Computed values

formula; space group; case; theory; remark; result
CH3SiNO; Pnma; at 2 GPa; rVV10; without LO-TO splitting; highest Γ-point phonon frequency 2289 1/cm
Ti2H3Br3; Amm2; -; r2SCAN+D3(BJ); -; formation energy per atom -0.77 eV/atom
Ta6V2Pd; Immm; -; DFT-HSE06; -; cell volume per atom 16.6 Å³ per atom
Hf4Ga2GeC; P-3m1; -; LAK; doubtful: it includes the strain energy of another functional's geometry; formation energy per atom -0.48 eV/atom
FeWO4Cl; Pmmn; spins up-down-up-down; DFT-HSE06; -; calculated bandgap energy 3.55 eV
Mn3P4; Immm; -; DFT-PBEsol; -; formation energy per atom -0.03 eV/atom
AgPtAu6; I4/mmm; -; r2SCAN+rVV10; -; near-Fermi-level density of states (DOS, window half-width ≈ 0.2 eV) 0.290 states/eV per atom
CCl3F3Ge; C2/m; -; HSE06+D3; -; calculated bandgap energy 6.45 eV
ScTi2FeO6; R3; -; SevenNet-l3i5 (machine-learned potential); -; incompressibility 170 GPa
TiAuGa; P-6m2; -; DFT-PBEsol; -; cell volume per atom 16.0 Å³ per atom
CrPt5; Pm; +1.2% uniaxial strain along [010]; PBEsol+DMFT; -; "largest local d moment surviving at long times in the paramagnet 3.380 μ_B; maximum equal-time d-shell moment 3.651 μ_B"
ordered Ba2.5Sr0.5Ti2O7; Amm2; +1% uniaxial strain along [001], other dimensions held; DFT-PBEsol; -; calculated minimum vertical band gap 1.899 eV